Crystal  Space group  Case  Theory  Remark  Conduction-band effective mass [m_e]
C16H11IO  P1  -  r²SCAN+D3(BJ)  doubtful  4.91
TaYO4  P-4m2  lattice parameters set to BiTaO4 values  DFT (r2SCAN)  doubtful  0.78
C4H7BrINS2  Cc  -  hybrid DFT (HSE06)  -  3.67
vacancy-ordered double perovskite PtRb2Cl6  Fm-3m  -  hybrid DFT (HSE06)  -  0.71
ZnBe4Se5  I-4m2  -  DFT (PBEsol)  -  0.40
Sr2Ba2Se3Te  I4/mmm  external pressure of 6 GPa  DFT-LDA  -  0.32
monoclinic ZrO2  -  sheared by +6.75% between the [100] and [010] axes  mBJ  -  2.27
LiTiPtGa  F-43m  on the lattice of LiZrPtGa  hybrid DFT (HSE06)  -  2.68
GaAl3Cd2Te8  C2  -  hybrid DFT (HSE06)  -  0.19
C10H4F2O2Te  Pnma  -  r²SCAN+rVV10  doubtful  2.35
SnTi2Ca2O8  C2/m  -3% [001] uniaxial strain  DFT-LDA  doubtful  2.33
Cu2ZnO4  I41/a  +2.4% biaxial strain in the (001) plane  DFT (PBEsol)  -  2.28
TaAlCa2O6  Fm-3m  -  DFT (PBEsol)  -  0.73
CaBi2TiO6  R3  -  LAK  doubtful  1.82
SnTeS4  P-1  ε_biax = -1% in the (100) plane  r²SCAN+D3(BJ)  -  0.63
Hf4Y3LaO14  R-3m  -  vdW-DF2  -  0.68